DFT results

Li adatom on a free-standing 1T-ZrS2 monolayer containing a single top-layer S vacancy, at the top of the penetration barrier | r²SCAN+rVV10 | height above the sheet's mid-plane: -0.05 Å | Bader charge of Li: 0.85 e | Hirshfeld moment of Li: 0.00 μB | net spin moment: 1 μB | shortest Li-S distance: 2.31 Å | shortest Li-Zr distance: 2.65 Å
Ga single atom + 21.8° 5/7 tilt GB (B-B bonds) in free-standing h-BN monolayer, relaxed adsorption geometry, approach from above | r²SCAN+rVV10 (remark: this method missed its lab check) | height above the sheet's mid-plane: 2.36 Å
isolated Al atom on defective free-standing ML 1H-MoTe2 (one V_Te, upper Te sublayer), at the top of the penetration barrier | r²SCAN+rVV10 | height above the sheet's mid-plane: -2.51 Å | Bader charge of Al: 1.67 e | Hirshfeld moment of Al: 0.19 μB | net spin moment: 1 μB | shortest Al-Te distance: 2.50 Å | shortest Al-Mo distance: 2.72 Å
W single atom + 21.8° 5/7 tilt GB (B-B bonds) in free-standing h-BN monolayer, relaxed adsorption geometry, approach from above | r²SCAN+rVV10 (remark: this method missed its lab check) | height above the sheet's mid-plane: 2.48 Å
one Co atom on free-standing monolayer 1H-MoSe2 with O in place of one Se of the upper face, where it lands from above | r²SCAN+rVV10 (remark: this method missed its lab check) | height above the sheet's mid-plane: 2.57 Å
Mn adatom on a free-standing 1T-ZrS2 monolayer containing a single top-layer S vacancy, adsorption geometry, approach from the underside | r²SCAN+rVV10 (remark: this method missed its lab check) | height above the sheet's mid-plane: -1.81 Å
K adatom on a free-standing 1T-TiS2 monolayer containing a single top-layer S vacancy, adsorption geometry, approach from the underside | r²SCAN+rVV10 (remark: this method missed its lab check) | height above the sheet's mid-plane: -3.68 Å
isolated Cd atom on defective free-standing ML 1H-WS2 (one V_S, upper S sublayer), relaxed adsorption geometry, approach from above | r²SCAN+rVV10 (remark: this method missed its lab check) | height above the sheet's mid-plane: 2.52 Å
Y adatom on a free-standing 1H-WS2 monolayer with a nearest-neighbour S divacancy in the top layer, at the top of the penetration barrier | r²SCAN+rVV10 | height above the sheet's mid-plane: -0.14 Å | Bader charge of Y: 1.54 e | Hirshfeld moment of Y: 0.08 μB | net spin moment: 1 μB | shortest Y-S distance: 2.56 Å | shortest Y-W distance: 2.62 Å
In single atom + 21.8° 5/7 tilt GB (N-N bonds) in free-standing h-BN monolayer, relaxed adsorption geometry, approach from above | r²SCAN+rVV10 (remark: this method missed its lab check) | height above the sheet's mid-plane: 2.49 Å
In adatom on a free-standing 1T-SnS2 monolayer containing a single top-layer S vacancy, at the global energy minimum | r²SCAN+rVV10 | height above the sheet's mid-plane: -0.92 Å | Bader charge of In: 1.33 e | Hirshfeld moment of In: 0.01 μB | net spin moment: 1 μB | shortest In-S distance: 2.43 Å
one Al atom on suspended single-layer 1H-WS2 with one O substituting for S on the upper side, relaxed adsorption geometry, approach from above | r²SCAN+rVV10 (remark: this method missed its lab check) | height above the sheet's mid-plane: 2.88 Å